compound  space group  case  theory  remark  ballistic conductance per unit width [G₀/nm]  area-specific ballistic conductance G<sub>bal</sub>/A [×10¹⁵ S/m²]  ballistic conductance per unit area relative to bulk  σ/σ<sub>bulk</sub> (same constant τ)  ratio of majority-spin to total ballistic conductance [%]  ballistic conductance normalized to the clean-film value in the same crystallographic direction
CoSi  P2<sub>1</sub>3  isolated 0.76 nm thick (111) slab, 12 atomic layers, unlike faces with the top one Co-terminated and cut 0.71 Å above the next Si layer, with 3 Cl atoms/nm² adsorbed in an ordered layer on the top face, 300 K, current along [10-1]  PBEsol on rescaled r2SCAN geometries  not checked against measurements; functionals differ widely on its moments  2.81  0.286  3.76  2.48  38  1.02